First-principles data

Crystal	Symmetry	System	Theory	Result
CaRhIn4	Pmma	-	PBEsol+DMFT	maximum dynamically screened moment of a d shell in the paramagnetic state 0.000 Bohr magnetons; largest instantaneous d-electron local moment 1.118 Bohr magnetons
tetragonal MgRuFeP2	I-4m2	-	PBEsol+DMFT	maximum dynamically screened moment of a d shell in the paramagnetic state 0.268 Bohr magnetons; largest instantaneous d-electron local moment 1.674 Bohr magnetons
Cs3RhF6	R-3	neutral F vacancy, 30-atom cell	PBEsol+DMFT	maximum dynamically screened moment of a d shell in the paramagnetic state 0.925 Bohr magnetons; largest instantaneous d-electron local moment 1.098 Bohr magnetons
CuI2O6	P21	F substituting for O (site 3 of 6), 1 in 24	PBEsol+DMFT	maximum dynamically screened moment of a d shell in the paramagnetic state 0.963 Bohr magnetons; largest instantaneous d-electron local moment 0.996 Bohr magnetons
trigonal HfMn8Al3	P3m1	-	PBEsol+DMFT	maximum dynamically screened moment of a d shell in the paramagnetic state 1.506 Bohr magnetons; largest instantaneous d-electron local moment 2.494 Bohr magnetons
tetragonal FeCoGa	I4mm	neutral Ga on the Co site, 27-atom cell	PBEsol+DMFT	maximum dynamically screened moment of a d shell in the paramagnetic state 1.678 Bohr magnetons; largest instantaneous d-electron local moment 2.252 Bohr magnetons
Mn2AsSb	P-6m2	-	PBEsol+DMFT	maximum dynamically screened moment of a d shell in the paramagnetic state 3.362 Bohr magnetons; largest instantaneous d-electron local moment 3.546 Bohr magnetons
cubic HfPtNi4	F-43m	Cu-on-Pt substitution, 1 in 4	PBEsol+DMFT	maximum dynamically screened moment of a d shell in the paramagnetic state 0.141 Bohr magnetons; largest instantaneous d-electron local moment 1.024 Bohr magnetons
L21 Co2FeGe	-	-	PBEsol+DMFT	maximum dynamically screened moment of a d shell in the paramagnetic state 2.537 Bohr magnetons; largest instantaneous d-electron local moment 2.733 Bohr magnetons
TlSe-type In0.5Ga0.5Te	I4/mcm	Mn-on-In substitution, 1 in 8	PBEsol+DMFT	maximum dynamically screened moment of a d shell in the paramagnetic state 4.913 Bohr magnetons; largest instantaneous d-electron local moment 4.923 Bohr magnetons
orthorhombic Co4PtNi	Pmm2	-	PBEsol+DMFT	maximum dynamically screened moment of a d shell in the paramagnetic state 0.958 Bohr magnetons; largest instantaneous d-electron local moment 1.672 Bohr magnetons; quasiparticle mass renormalization 2.328
tetragonal CrFeNi6	P4/mmm	-	PBEsol+DMFT	maximum dynamically screened moment of a d shell in the paramagnetic state 2.731 Bohr magnetons; largest instantaneous d-electron local moment 3.235 Bohr magnetons
orthorhombic MgScTiS4	Imma	Hf-on-Ti substitution, 1 in 4	PBEsol+DMFT	maximum dynamically screened moment of a d shell in the paramagnetic state 1.124 Bohr magnetons; largest instantaneous d-electron local moment 1.665 Bohr magnetons
Ti2CrIr	Fm-3m	-	PBEsol+DMFT	maximum dynamically screened moment of a d shell in the paramagnetic state 0.806 Bohr magnetons; largest instantaneous d-electron local moment 2.126 Bohr magnetons; quasiparticle mass renormalization 1.491
bcc elemental chromium	-	-	PBEsol+DMFT	maximum dynamically screened moment of a d shell in the paramagnetic state 0.122 Bohr magnetons; largest instantaneous d-electron local moment 1.935 Bohr magnetons
Cr3Al4	I4/mmm	-	PBEsol+DMFT	maximum dynamically screened moment of a d shell in the paramagnetic state 1.970 Bohr magnetons; largest instantaneous d-electron local moment 2.667 Bohr magnetons
monoclinic vanadium trichloride	C2/m	-	PBEsol+DMFT	maximum dynamically screened moment of a d shell in the paramagnetic state 2.021 Bohr magnetons; largest instantaneous d-electron local moment 2.253 Bohr magnetons
tetragonal MnFe8	I4/mmm	-	PBEsol+DMFT	maximum dynamically screened moment of a d shell in the paramagnetic state 1.744 Bohr magnetons; largest instantaneous d-electron local moment 2.586 Bohr magnetons
tetragonal Mn3FeAl4	P4/mmm	-	PBEsol+DMFT	maximum dynamically screened moment of a d shell in the paramagnetic state 2.097 Bohr magnetons; largest instantaneous d-electron local moment 2.648 Bohr magnetons
trigonal ordered WVS2.5Te1.5	P3m1	Mo-on-W substitution (next to 6 Te), 1 in 6	PBEsol+DMFT	maximum dynamically screened moment of a d shell in the paramagnetic state 0.616 Bohr magnetons; largest instantaneous d-electron local moment 1.910 Bohr magnetons
orthorhombic TiAl5	Cmmm	(010) surface, 12.5 Å film	PBEsol+DMFT	maximum dynamically screened moment of a d shell in the paramagnetic state 0.119 Bohr magnetons; largest instantaneous d-electron local moment 1.665 Bohr magnetons; quasiparticle mass renormalization 1.066
tetragonal Ta2NbGe2	P4/mbm	-	PBEsol+DMFT	maximum dynamically screened moment of a d shell in the paramagnetic state 0.106 Bohr magnetons; largest instantaneous d-electron local moment 1.715 Bohr magnetons; quasiparticle mass renormalization 1.043
tetragonal CoPtCu2	P4mm	(110) surface, 5.6 Å film	PBEsol+DMFT	maximum dynamically screened moment of a d shell in the paramagnetic state 1.694 Bohr magnetons; largest instantaneous d-electron local moment 1.900 Bohr magnetons
Cu2Sb-type manganese aluminum germanide	P4/nmm	Zn-on-Ge substitution, 1 in 8	PBEsol+DMFT	maximum dynamically screened moment of a d shell in the paramagnetic state 2.153 Bohr magnetons; largest instantaneous d-electron local moment 2.709 Bohr magnetons